Calculated properties

adsorbate-free β-phase Ga2O3(010), ordered monolayer of the amine C18H39N (R-NH2 → RNH2*, R = octadecyl), areal density 2.91 nm⁻², 2-molecule supercell
functional: rev-vdW-DF2
remark: this kind of calculation missed its lab check; includes a rearrangement of the surface
film thickness from the topmost atom of the uncoated substrate to the topmost atom of the monolayer, ignoring hydrogen: 14.1 angstrom